We ran DFT (r2SCAN) on the Zr-Rh-Zn compound Zr4RhZn [I422] and found that its principal EFG component Vzz at the Zr site is -6.96 ×10²¹ V/m², its Zr-site field-gradient asymmetry parameter is 0.74, its magnitude of the Zr quadrupole coupling constant is 29.6 MHz, its highest NQR transition frequency for Zr is 8.18 MHz, its principal EFG component Vzz at the Rh site is -3.24 ×10²¹ V/m² and its Rh-site field-gradient asymmetry parameter is 0.00.
We ran DFT (r2SCAN) on chalcopyrite CdSiAs2 [I-42d] and found that its band center ε_4p − E_VBM of occupied As states is -2.79 eV.
When Mg3FeCl8 (magnesium iron chloride) [C2/m] is calculated with r2SCAN+U+rVV10, the electron density-of-states effective mass is 23 mₑ, the conduction band effective density of states Nc at room temperature is 2.8e+21 cm⁻³, the separation between the lowest conduction band and the next one of the same spin is 0.20 eV, the hole mass is 37 mₑ, the in-plane hole effective mass is 27 mₑ and the hole density-of-states effective mass is 14 mₑ.
When K7SrY2B15O30 [R32] is calculated with DFT (r2SCAN), the formation enthalpy is -2.74 eV/atom.
When La3Al4Ge2 (lanthanum aluminum germanide) [C2/m] is calculated with DFT (r2SCAN), the elastic stiffness constant C11 is 138 GPa, the elastic stiffness constant C12 is 41.2 GPa, the elastic stiffness constant C13 is 26.3 GPa, the elastic stiffness constant C22 is 161 GPa, the elastic stiffness constant C23 is 41.4 GPa and the elastic stiffness constant C33 is 153 GPa.
We ran r2SCAN shifted to the HSE06 gap on PbPdF4 [I4/mcm] and found that its direct absorption edge (α = 1 μm⁻¹) is 3.60 eV, its calculated offset of the absorption onset above the band gap is 0.56 eV, its direct absorption edge (α = 10 μm⁻¹) is 4.11 eV, its optical absorption coefficient for vertical transitions at a wavelength of 589 nm is 0.00 per μm and its ideal PCE at 0.5 μm absorber thickness (direct transitions only) is 0.9 %.
When the La-Cu-Zn compound LaCuZn [P-6m2] is calculated with DFT (r2SCAN), the real permittivity ε′ at 633 nm is -12 and the Im(ε) at 633 nm is 10.
We ran DFT (r2SCAN) on the Y-Co-Ga compound Y3Co8Ga [R3m] and found that its net spin moment is 0.91 μB per atom.
We ran r2SCAN+rVV10 on Ba2MnHfSe5 (barium manganese hafnium selenide) [Cmc2_1] and found that its elastic stiffness constant C44 is 19.6 GPa, its elastic stiffness constant C55 is 31.3 GPa and its elastic stiffness constant C66 is 28.1 GPa.
We ran DFT (r2SCAN) on the Cr-Ni-Rh-Ir compound CrNiRhIr [Pmm2] and found that its mean Bader basin volume V_Bader of Cr is 9.4 Å^3, its mean Bader basin volume V_Bader of Ni is 10.3 Å^3, its mean Bader basin volume V_Bader of Rh is 15.2 Å^3 and its mean Bader basin volume V_Bader of Ir is 16.7 Å^3.
When the Sc-Zr-Pt compound Sc3ZrPt4 [I4/mmm] is calculated with DFT (r2SCAN), the DOS at EF is 0.69 per eV per atom.
We ran DFT (r2SCAN) on Gd2TeO6 [P212121] and found that its modulus of the Gd atomic spin moment with SO coupling is 6.83 μB.
When C16H22La2O14P4 [P-1] is calculated with hybrid DFT (HSE06), the calculated minimum direct energy gap is 4.92 eV and the calculated band gap with SOC is 4.92 eV.
We ran DFT (r2SCAN) on Ca2Cu2ZrS5 (calcium copper zirconium sulfide) [C2/m] and found that its electron density-of-states effective mass is 0.68 mₑ, its conduction band effective density of states Nc at room temperature is 1.4e+19 cm⁻³, its E_CB2 − E_CB1 is 1.50 eV, its hole mass is 0.91 mₑ, its hole density-of-states effective mass is 1.1 mₑ and its hole effective density of states (Nv) at room temperature is 2.9e+19 cm⁻³.
When Rb2FeSe2 (rubidium iron selenide) [Ibam] is calculated with r2SCAN+rVV10, the calculated energy band gap is 1.23 eV.
We ran DFT (r2SCAN) on Cu2SBr2 [C2/m] and found that its real permittivity ε′ at 633 nm is 2.6 and its Im(ε) at 633 nm is 1.5.
When the Ca-Ag-Zn-Al compound CaAgZn2Al2 [P-3m1] is calculated with DFT (r2SCAN), the width of the energy range where the principal components of Re ε differ in sign is 0.00 eV and the mean imaginary dielectric constant ε₂ due to interband transitions at wavelengths of 800 to 2500 nm is 25.
When CsHgAmSe3 [Cmcm] is calculated with r2SCAN+rVV10, the formation enthalpy is -1.30 eV/atom.
When K3CeAc2S6 [C2/m] is calculated with r2SCAN+rVV10, the separation of the two highest valence bands in the VBM spin channel is 2.04 eV and the energy distance to the opposite-spin VBM is 2.02 eV.
When AgTeSe3 [C2/m] is calculated with r2SCAN+rVV10, the DOS at EF is 0.25 per eV per atom.
We ran DFT (r2SCAN) on Sc3SnN [Cmmm] and found that its real permittivity ε′ at 633 nm is 6.1 and its Im(ε) at 633 nm is 15.
We ran DFT (r2SCAN) on Ca2Cu3Si (calcium copper silicide) [Cm] and found that its lightness (L*) is 80, its redness (a*) is 0.00, its CIE 1976 b* coordinate is 2 and its C*ab is 2.
When Y6AgGe2 (yttrium silver germanide) [P-62m] is calculated with DFT (r2SCAN), the formation enthalpy is -0.56 eV/atom.
When the Y-Sc-Zn-Ga compound YScZnGa [F-43m] is calculated with DFT (r2SCAN), the atomic volume is 20.6 Å³ per atom.